Calculated properties

Formula  Symmetry  System  Method  Remark  EA [eV]
Ba2 N3 P1(001) slab  P-1, #2  6.3 Å thick  PBEsol  -  0.79
Ca2CdBi2  Cmc21  (100) surface, 4.7 Å film  HSE03+SOC  -  3.68
Li2SrGeS4  I-42m  (100) surface, 9.8 Å film  HSE06  -  3.66
Bi1 Sb1 Se1 Te2  R3m, #160  nanosheet, 1-layer  rev-vdW-DF2  doubtful  4.97
cubic NaO3Cl(001) slab  -  9.9 Å thick  HISS  -  0.62
Rb1 Sc1 Te2(11-20) slab  P6_3/mmc, #194  6.4 Å thick  HSE06  -  2.73
KTlCl4  I41/a  (001) surface, 15.1 Å film  mBEEF  -  5.24
Ca2 S4 Sn1(100) slab  Pbam, #55  17.6 Å thick  HSE06  -  4.62
Br6 Cs2 Ir1 Li1(11-20) slab  P-3m1, #164  7.4 Å thick  LDA  -  3.52
Ag1 O2 Tl1(11-20) slab  R-3m, #166  6.9 Å thick  r2SCAN  -  5.09
N2 O1 Ta1 Y1(010) slab  Pmc2_1, #26  6.1 Å thick  AM05  -  3.52
Fr1 Lu1 S2  -  slab model of the (11-20) surface, thickness: approx. 8 Å, indexing: ordered cell, substitution: Cs for outermost Fr  PBEsol  -  1.90